Computed values

compound & symmetry & functional & calculated E$_{g}$ [eV] \\
\hline
CdCu$_{2}$O$_{4}$ & P2/c & HSE06 & 1.68 \\
bismuth selenide chloride & Pnma & HSE06 & 2.53 \\
anhydrous magnesium sulfate & P2$_{1}$/c & r2SCAN & 6.38 \\
CuK$_{3}$C$_{4}$ & R-3m & DD-r2SCANH with spin-orbit coupling & 5.55 \\